DFT results

Within Boltzmann equation in r²SCAN+U, Zn10Ni3O16 (space group C2/m) (temperature: 450) is found to have an average lattice thermal conductivity at 450 K from the Boltzmann transport equation with r2SCAN+U of 1.67 W/m·K, a lowest directional κL at 450 K (r2SCAN+U, phonon BTE) of 1.39 W/m·K, a κL,max/κL,min at 450 K from the r²SCAN+U phonon BTE of 1.45, an average frequency-normalised phonon broadening at 450 K from r2SCAN+U Boltzmann transport calculations of 6.48 % and a κC/(κP + κC) at T = 450 K (r2SCAN+U phonon BTE) of 53.08 %.